Formula & Space group & Theory & Result \\
\hline
ZrTiAgAu & P4mm & r2SCAN & absolute value of the nuclear quadrupole coupling constant of gold 227 MHz; Au NQR frequency ν_NQR (highest line) 113 MHz \\
Sr2AuIn intermetallic & P4/mmm, #123 & r2SCAN & absolute value of the nuclear quadrupole coupling constant of gold 54.3 MHz; Au NQR frequency ν_NQR (highest line) 27.2 MHz \\
EuIr3Ge7 (europium iridium germanide) & R-3c, #167 & r2SCAN & absolute value of the nuclear quadrupole coupling constant of iridium 165 MHz; Ir NQR frequency ν_NQR (highest line) 89.3 MHz \\
Ca2Ir3Ge (calcium iridium germanide) & R-3m, #166 & r2SCAN & absolute value of the nuclear quadrupole coupling constant of iridium 450 MHz; Ir NQR frequency ν_NQR (highest line) 226 MHz \\
Zr2OsSi2 & P4/mbm & r2SCAN & absolute value of the nuclear quadrupole coupling constant of osmium 3.15 MHz; Os NQR frequency ν_NQR (highest line) 1.58 MHz; zz component of the Si electric-field-gradient tensor in its principal axis system 2.13 ×10²¹ V/m² \\
SrIr2Ga2 intermetallic & Fddd, #70 & r2SCAN & absolute value of the nuclear quadrupole coupling constant of iridium 631 MHz; Ir NQR frequency ν_NQR (highest line) 316 MHz \\
MgIrBr6 (magnesium iridium bromide) & C2/m, #12 & r2SCAN+rVV10 & absolute value of the nuclear quadrupole coupling constant of iridium 518 MHz; Ir NQR frequency ν_NQR (highest line) 261 MHz \\
Ba2MgAu & Amm2 & r2SCAN & absolute value of the nuclear quadrupole coupling constant of gold 160 MHz; Au NQR frequency ν_NQR (highest line) 88.4 MHz \\
Sc2Ir2Zn intermetallic & C2/c, #15 & r2SCAN & absolute value of the nuclear quadrupole coupling constant of iridium 770 MHz; Ir NQR frequency ν_NQR (highest line) 398 MHz \\
MnRh6Ir & P4/mmm & r2SCAN & absolute value of the nuclear quadrupole coupling constant of iridium 105 MHz; Ir NQR frequency ν_NQR (highest line) 53.4 MHz \\
Hf2AuIn intermetallic & P4/mmm, #123 & r2SCAN & absolute value of the nuclear quadrupole coupling constant of gold 297 MHz; Au NQR frequency ν_NQR (highest line) 149 MHz \\
Sc4CoNi2Au intermetallic & R-3m, #166 & r2SCAN & absolute value of the nuclear quadrupole coupling constant of nickel 0.436 MHz; Ni NQR frequency ν_NQR (highest line) 0.218 MHz; zz component of the Au electric-field-gradient tensor in its principal axis system -5.33 ×10²¹ V/m²; gold electric field gradient (EFG) asymmetry parameter 0.00; absolute value of the nuclear quadrupole coupling constant of gold 70.4 MHz; Au NQR frequency ν_NQR (highest line) 35.2 MHz \\
BaAuSb (barium gold antimonide) & P-6m2, #187 & r2SCAN+rVV10 & absolute value of the nuclear quadrupole coupling constant of gold 590 MHz; Au NQR frequency ν_NQR (highest line) 295 MHz \\
MgNi2IrO6 (magnesium nickel iridium oxide) & R3, #146 & r2SCAN+U & absolute value of the nuclear quadrupole coupling constant of iridium 87.4 MHz; Ir NQR frequency ν_NQR (highest line) 43.7 MHz \\
Sc2AuSe (scandium gold selenide) & R-3m, #166 & r2SCAN & absolute value of the nuclear quadrupole coupling constant of gold 526 MHz; Au NQR frequency ν_NQR (highest line) 263 MHz \\
EuAuIn2 intermetallic & Cmcm, #63 & r2SCAN & absolute value of the nuclear quadrupole coupling constant of gold 68.3 MHz; Au NQR frequency ν_NQR (highest line) 38.7 MHz \\
EuAuIn4 & Cmcm & r2SCAN & absolute value of the nuclear quadrupole coupling constant of gold 45.0 MHz; Au NQR frequency ν_NQR (highest line) 22.6 MHz \\
KHgCdCl5 (potassium mercury cadmium chloride) & C2/c, #15 & r2SCAN+rVV10 & absolute value of the nuclear quadrupole coupling constant of mercury 97.1 MHz; Hg NQR frequency ν_NQR (highest line) 54.3 MHz \\
Sr6IrZn2 intermetallic & P21/c, #14 & r2SCAN & absolute value of the nuclear quadrupole coupling constant of zinc 6.68 MHz; Zn NQR frequency ν_NQR (highest line) 1.83 MHz \\
Na2IrF6 & P42/mnm & r2SCAN & absolute value of the nuclear quadrupole coupling constant of iridium 846 MHz; Ir NQR frequency ν_NQR (highest line) 424 MHz \\
HgAu2Te2 (mercury gold telluride) & C2/m, #12 & r2SCAN+rVV10 & absolute value of the nuclear quadrupole coupling constant of gold 607 MHz; Au NQR frequency ν_NQR (highest line) 305 MHz \\
Ni2IrZn6 intermetallic & P-3m1, #164 & r2SCAN & absolute value of the nuclear quadrupole coupling constant of iridium 106 MHz; Ir NQR frequency ν_NQR (highest line) 53.2 MHz \\
Ca2Au2Pb intermetallic & P4/mbm, #127 & r2SCAN & absolute value of the nuclear quadrupole coupling constant of gold 314 MHz; Au NQR frequency ν_NQR (highest line) 159 MHz \\
La2IrPt3Ge4 (lanthanum iridium platinum germanide) & P-4m2, #115 & r2SCAN & absolute value of the nuclear quadrupole coupling constant of iridium 257 MHz; Ir NQR frequency ν_NQR (highest line) 128 MHz \\
Rb3IrF8 (rubidium iridium fluoride) & P63mc, #186 & r2SCAN & absolute value of the nuclear quadrupole coupling constant of iridium 850 MHz; Ir NQR frequency ν_NQR (highest line) 425 MHz \\
SrAuIn6 & P4/mmm & r2SCAN & absolute value of the nuclear quadrupole coupling constant of gold 54.6 MHz; Au NQR frequency ν_NQR (highest line) 27.3 MHz \\
CaIrO6Si & P-31c, #163 & r2SCAN & absolute value of the nuclear quadrupole coupling constant of iridium 174 MHz; Ir NQR frequency ν_NQR (highest line) 86.9 MHz; zz component of the Si electric-field-gradient tensor in its principal axis system 0.47 ×10²¹ V/m² \\
CoIrPd & Pmmn & r2SCAN & absolute value of the nuclear quadrupole coupling constant of iridium 115 MHz; Ir NQR frequency ν_NQR (highest line) 57.6 MHz; palladium electric field gradient (EFG) asymmetry parameter 0.93; Pd NQR frequency ν_NQR (highest line) 3.75 MHz \\
SrIrAs (strontium iridium arsenide) & I41md, #109 & r2SCAN & absolute value of the nuclear quadrupole coupling constant of iridium 379 MHz; Ir NQR frequency ν_NQR (highest line) 214 MHz \\
LaIrAl11 intermetallic & C2/m, #12 & r2SCAN & absolute value of the nuclear quadrupole coupling constant of iridium 56.5 MHz; Ir NQR frequency ν_NQR (highest line) 29.2 MHz \\
Mg3Ir3Cu2B (magnesium iridium copper boride) & P-62m, #189 & r2SCAN & absolute value of the nuclear quadrupole coupling constant of iridium 204 MHz; Ir NQR frequency ν_NQR (highest line) 109 MHz \\
Ba2Pt3AuGe4 (barium platinum gold germanide) & P-4m2, #115 & r2SCAN & absolute value of the nuclear quadrupole coupling constant of gold 131 MHz; Au NQR frequency ν_NQR (highest line) 65.4 MHz \\